Simulation summary

formula & symmetry & case & theory & result \\
\hline
TiV$_2$Cr intermetallic & P4/mmm, #123 & Cr$_{\mathrm{Ti}}^{0}$ defect, 32 atoms/cell & SOGGA11 & density of states within about 0.4 eV of the Fermi level 1.439 states/eV per atom \\
CdPd8Te6 & P1 & far pair & HSE12s & density of states within about 0.4 eV of the Fermi level 0.371 states/eV per atom \\
FeCu$_2$Al$_4$ intermetallic & I4/mmm, #139 & Co$_{\mathrm{Cu}}$ defect, doped with 25% cobalt & HSEsol & density of states within about 0.4 eV of the Fermi level 0.233 states/eV per atom; spin polarisation near the Fermi level -23.91 %; net spin moment of the cell 4.604 μB; largest spin moment on one atom 2.006 μB \\
niobium ruthenium boride (Nb$_3$Ru$_5$B$_2$) & P4/mbm, #127 & P$_{\mathrm{B}}$ defect, on 1 of 8 sublattice sites & HSE06 & density of states within about 0.4 eV of the Fermi level 0.239 states/eV per atom \\
SrZnGa intermetallic & Imm2, #44 & Ar$_{\mathrm{i}}^{0}$ defect, 24 atoms/cell & r2SCAN & density of states within about 0.4 eV of the Fermi level 0.351 states/eV per atom \\
HfTaNi6 & P-6m2 & Pd substituting for Ni (site 1 of 2), 1 in 18 & HSE06 & density of states within about 0.4 eV of the Fermi level 0.279 states/eV per atom \\
FeCo2Pt5Ni2 & P4/mmm & Cu substituting for Co, 25% Cu & r2SCAN+rVV10 & density of states within about 0.4 eV of the Fermi level 0.819 states/eV per atom; spin polarisation near the Fermi level -57.69 %; net spin moment of the cell 19.99 μB; largest spin moment on one atom 3.292 μB \\
Nb$_7$Pt intermetallic & R-3m, #166 & Au$_{\mathrm{Pt}}$ defect, on 1 of 4 sublattice sites & r2SCAN-L & density of states within about 0.4 eV of the Fermi level 0.865 states/eV per atom \\